Calculated properties

the reaction Rh(EtCp)* + O* → Rh* + cyclo[C(CH2CH3)CH(O)CHCHCH]* on Rh(100) was studied in optB88-vdW//rev-vdW-DF2 (remark: this method puts whole depositions too far uphill), where its reaction energy E_rxn, non-interacting separate adsorbates equals 0.50 eV.
Within HSE06 ΔSCF on r2SCAN geometries, the nearest metal to an H on metal at interstitial H (charge -1) in amorphous ternary oxide containing indium and gallium in a mole ratio of 3 to 1 (remark: not checked against measurements; a learned potential made the glass; some sites include a lasting rearrangement of the glass; most sites probably have a lower form) is found to have an intersite spread in the chemical shift of the Ga 2p photoelectron binding energy (1σ, restricted to the 8 sites where that atom is Ga) of 0.22 eV.
An O atom (bonded to 2 Si at 1.60 to 1.63 Å with an angle of 158°; 3.5 Å from the defect's centre; 1.0 Å into the Si from the interface) at a Si dangling bond (backed by three Si, a model of the Pb1 centre) with added O (charge 0; spin moment 1 μB; 0.6 Å into the Si from the interface) in a stack of SiO2 layer on the (001) surface of silicon was studied in PBEsol ΔSCF on HSE06 geometries (remark: atoms' shifts narrowly missed their lab check; one small model of the interface; the mean of any spin-split line; the defect has rebonded away from its first site), where its XPS binding-energy shift of O 1s from the same atom's defect-free value equals -0.03 eV.
Si3H8 adsorbed on Si-terminated MnP-type RhSi(011) (axes b < a < c) precovered with 4.4 CH2CHCH2 per nm² (1.58 nm² cell) was studied in r2SCAN+rVV10//rev-vdW-DF2 (remark: the same calculation in rev-vdW-DF2 missed its lab check on clean surfaces; an adsorbed state may be short-lived; it may split as it lands; it binds differently on the clean surface), where its change in adsorbate binding energy from the clean surface (positive = weakened, negative = strengthened) equals 0.86 eV.
The (Be_Ga–Li_Ga) defect complex in monoclinic Ga2O3 (charge 0, spin 1/2, on the Ga site with 4 O at a mean 1.84 Å and the Ga site with 4 O at a mean 1.84 Å, about C1 symmetry, nucleus: Ga with 6 O at 1.94 to 2.08 Å, 1.96 Å from the atom with the most spin) was studied in PBEsol on HSE06 geometries, where its ⁶⁹Ga quadrupole coupling constant equals 11.8 MHz and its Voronoi spin population of the atom equals -0.003 electrons.
Within r2SCAN+rVV10, PtSSe (Se/Pt/S, bottom to top) atop monolayer ZrS2, AbC AcB stacking (sites lettered from the bottom, anions in capitals, strained to a common lattice) (remark: not checked against measurements) is found to have a spacing of the atomic planes bounding the van der Waals gap of 3.084 Å, an electrostatic potential of the top vacuum region relative to the bottom one of -689.4 mV, an interlayer C-mode frequency (rigid-layer approximation) of 17.2 1/cm, an interlayer breathing mode frequency in the rigid-layer approximation of 34.0 1/cm and a Δne transferred from the lower to the upper layer of -1.67 ×10¹² cm⁻².
A freestanding 3.11-nm-thick (10-10)-oriented thin film of hexagonal Re in No. 194 (26 atomic layers, both faces Re-terminated and cut 0.80 Å above the next layer, 300 K, current along [1-210]) was studied in PBEsol on rescaled r2SCAN geometries (remark: not checked against measurements), where its Sharvin conductance per unit width equals 39.1 G₀/nm, its area-normalized ballistic conductance equals 0.978 ×10¹⁵ S/m², its ballistic conductance per unit area relative to bulk equals 0.846 and its (σ/τ)/(σ/τ)_bulk at equal constant τ equals 0.697.
monoclinic (P21/c) HfO2 with Sc on 6.25% of the cation sites and H on 3.12% of the anion sites (stress-free, one quasi-random Hf30Sc2O62H2 cell) was studied in HSE06 on r2SCAN+rVV10 geometries (remark: not checked against measurements), where its ΔE relative to the polar Pca2_1 phase equals -74.6 meV per formula unit.
Within r2SCAN ΔSCF, a Ga atom (neighbours O at 1.83, 1.86 and 1.92 Å; H at 1.54 Å; nearest metal In at 3.09 Å; 1.54 Å from the defect) at an O vacancy holding two H (charge 0; as two H on metals; the missing O was bonded to 2 Ga and 1 Zn; nearest metals Ga at 1.7 Å, Zn at 2.6 Å, Ga at 2.6 Å, Ga at 3.1 Å and Ga at 3.1 Å) in amorphous indium gallium zinc oxide with an atomic ratio of In:Ga:Zn = 1:2:1 (remark: not checked against measurements; a learned potential made the glass; includes a lasting rearrangement of the glass) is found to have a Ga 2p chemical shift in binding energy, referenced to the average of all Ga sites in the defect-free film of 0.19 eV.
Within DFT-r2SCAN, substitutional hydrogen on an oxygen site, H_O, in amorphous indium silicon zinc oxide (In:Si:Zn = 3:1:2) (charge -1, with H bonded to Zn at 1.72 Å, In at 2.07 Å, In at 2.25 Å, and 2.68 Å from the nearest O) (remark: a learned potential made the glass; this method's wavenumbers just missed their lab check) is found to have a maximum harmonic vibrational wavenumber of H of 1274 1/cm and a QTAIM charge of H of -0.48 e.
Within DFT-r2SCAN, a Ca_Al center in tetragonal CuAl2 in No. 140 (rich limits set by the pure elements or spontaneous vacancies, ignoring other compounds) (remark: not checked against measurements) is found to have a heat of solution of bulk calcium at the Cu-rich limit of -0.04 eV and a heat of solution of bulk calcium at the Al-rich limit of 0.20 eV.
An Os_Zr center in monoclinic ZrO2 in No. 14 (charge -3, spin 1/2, about C1 symmetry, nucleus: Os with 4 O at 1.97 to 2.09 Å and 1 Zr at 2.64 Å, part of the defect and with the most spin) was studied in r2SCAN on HSE06 geometries (remark: transition-metal guests' couplings missed their lab check; this charge is never the stable one; the orbital term is left out, and may be large; the isotropic part lacks core polarization; in a test radical the isotropic part was over 25% off the all-electron value), where its b(¹⁸⁹Os) (with A∥ = a + 2b) equals -59.7 MHz.
SiCl on the Si-terminated tetragonal WSi2(112) surface at an initial O coverage of 12.9 atoms/nm² (1.24 nm² cell) was studied in optB88-vdW//rev-vdW-DF2 (remark: the same calculation in rev-vdW-DF2 missed its lab check on clean surfaces; the surface itself rearranges; the layer rearranges into a higher form than its reference, and a lower one may exist; an adsorbed state may be short-lived; may include a further rebuilding of the surface), where its E_form (ref. SiH4(g), HCl(g), H2(g)) equals 0.11 eV and its change in adsorbate binding energy from the clean surface (positive = weakened, negative = strengthened) equals 1.19 eV.
Within G0W0@ωB97X-D3(BJ)//ωB97X-D3(BJ), gaseous GaCl3(CO) (name: carbonyltrichlorogallium) (remark: not checked against measurements) is found to have a binding energy of occupied level 8, counted from the highest, with levels of like energy grouped of 21.3 eV, a binding energy of occupied level 9, counted from the highest, with levels of like energy grouped of 24.7 eV, a binding energy of occupied level 10, counted from the highest, with levels of like energy grouped of 25.5 eV, a binding energy of occupied level 11, counted from the highest, with levels of like energy grouped of 28.0 eV, a binding energy of occupied level 12, counted from the highest, with levels of like energy grouped of 28.1 eV and a binding energy of occupied level 13, counted from the highest, with levels of like energy grouped of 37.7 eV.
Within DFT-r2SCAN, an O atom (bonded to 1 In, 1 Ga and 1 Zn; 3.90 Å from the defect) at an O vacancy holding one H (charge +1; as H on metal; the missing O was bonded to 2 Ga and 2 Zn; nearest metals Zn at 1.7 Å, Ga at 1.9 Å, Ga at 2.3 Å, Zn at 2.4 Å and Ga at 3.4 Å) in amorphous indium gallium zinc oxide with an atomic ratio of In:Ga:Zn = 1:3:2 (remark: such values missed their lab check; a learned potential made the glass) is found to have a NQCC C_Q for ¹⁷O of 6.70 MHz and an electric field gradient asymmetry parameter of 0.25.
Within DFT-r2SCAN, F located at the Σ5 (001) twist grain boundary of fcc Cu (one solute atom per 0.64 nm²) (remark: not checked against measurements) is found to have an E(solute at its as-cleaved free-surface site) − E(solute on a substitutional site in bulk Cu) of -2.22 eV.
A Zn_Cu center in cubic Cu2O in No. 224 (charge -1, atom: Cu with 2 O at 1.89 Å and 1 Zn at 2.48 Å, 2.5 Å from the defect) was studied in DFT-r2SCAN, where its ground-state Bader charge of Cu equals 0.50 e and its defect-induced change in the Bader charge on copper equals -0.05 e.
Within DFT-HSE06, the (Mg_Si–Si_N) defect complex in beta-Si3N4 in No. 176 (on the N site with 3 Si neighbours at a mean 1.74 Å, net spin 0 μB at charge -1 and 1 μB at charge -2, in a metastable form at charge -1) (remark: such barriers missed their lab check, and real ones can be far lower) is found to have a ΔEb for e⁻ capture (Marcus), initial charge state -1 of 0.06 eV and an activation barrier for capture of a hole at charge -2, Marcus model of 1.27 eV.
Within DFT-r2SCAN, an O atom (bonded to 3 In and 1 Ga; 2.89 Å from the defect) at interstitial H (charge -1; as H on metal; nearest metals Ga at 1.6 Å, In at 2.1 Å, In at 2.9 Å, Zn at 3.4 Å and Ga at 3.7 Å) in amorphous indium gallium zinc oxide with an atomic ratio of In:Ga:Zn = 2:1:3 (remark: such values missed their lab check; a learned potential made the glass; usually not the lowest form at this charge; includes a lasting rearrangement of the glass) is found to have a NQCC C_Q for ¹⁷O of 3.41 MHz and an electric field gradient asymmetry parameter of 0.36.
Within DFT-r2SCAN, an O atom (bonded to 1 Ga and 2 Zn; to 2 Ga and 2 Zn without the defect; 2.48 Å from the defect) at an O vacancy holding one H (charge +1; as H on metal; the missing O was bonded to 2 Ga and 1 Zn; nearest metals Ga at 1.8 Å, Ga at 2.2 Å, Zn at 2.4 Å, Ga at 2.9 Å and Ga at 3.1 Å) in amorphous ternary oxide containing gallium and zinc in a mole ratio of 5 to 1 (remark: such values missed their lab check; a learned potential made the glass) is found to have a NQCC C_Q for ¹⁷O of 3.68 MHz and an electric field gradient asymmetry parameter of 0.38.
the aqueous cleavage of the Si-Sb bond of SiF3-SbH2 (a cluster model of antimony-doped silicon) by F⁻ (3 further explicit waters, etchant at 1 mol/L, an alternative to the lowest path found, associative path) was studied in DLPNO-CCSD(T)/CBS//B3LYP-D4 plus ωB97M-V/SMD solvation (remark: this method missed its lab check; rough, as a constrained structure stands in for a saddle), where its Gibbs energy of activation at 25 °C taken as the largest increase from the reactants or any preceding minimum equals 46.0 kJ/mol.
Within LAK on r2SCAN geometries, α-phase Ga2O3 (R-3c) where W occupies 1.56% of the Ga sites, dopant density 6.5 × 10²⁰ cm⁻³ (periodic array of neutral dopants, at the undoped r2SCAN lattice, no spin-orbit coupling) (remark: not checked against measurements) is found to have a calculated average majority-spin in-gap impurity band energy relative to the VBM of 3.58 eV, a calculated in-gap impurity band minimum above the VBM (majority spin) of 3.54 eV, a calculated top of the spin-up (majority) in-gap impurity band, referenced to the valence band top of 3.66 eV, an electron filling of the in-gap majority-spin dopant band of 100 %, a W-projected weight of the in-gap impurity band (majority spin) of 79 % and a contribution from the neighbours of W to the impurity band in the band gap (majority spin) of 12 %.
the second transition state for aqueous OH⁻ cleaving the Si-Si bond of the Si model cluster Si(OH)3-SiH2F (3 further explicit waters, etchant at 1 mol/L, associative path; at this point: Si-Si breaks) was studied in ωB97M-V/SMD//B3LYP-D4, where its Wiberg bond index (WBI) for the Si-Si bond to the departing group equals 0.36, its intrinsic atomic orbital (IAO) charge on the Si center equals 1.78 e and its leaving-silicon IAO charge equals 0.35 e.
Within CCSD(T) with measured sublimation enthalpies, the reaction Ru(CH2CHCHCH2)(PhEt)(g) + 4 CH3CH(CH3)OH(g) → Ru(s) + 4 CH3C(CH3)O(g) + 6 C2H4(g) (PhEt: ethylbenzene) is found to have a ΔrH(298 K) of 3.62 eV.